According to HSE06, Al6Be4O12S (#217) has a computed band gap of 5.48 eV.
According to PBEsol, AlAu6Se2 (#11) has a density of 12.67 g/cm³, an energy above competing phases of 134 meV/atom and a states at Fermi level of 0.26 per eV per atom.
At the the study of a defect (r2SCAN+rVV10, against HSE06's band edges) level, Si on Sb's site in GaAlSb2 (P-4m2) shows a defect's formation energy in mid-gap, under the growth that favours it of 0.32 eV.
At the the study of a defect (r2SCAN, against HSE06's band edges, with one trapped carrier's self-interaction removed) level, sodium in an interstitial position in β-beryllium oxide shows a defect's formation energy in mid-gap, under the growth that favours it of 3.77 eV and a mid-gap cost of interstitial Na from its element of 3.77 eV.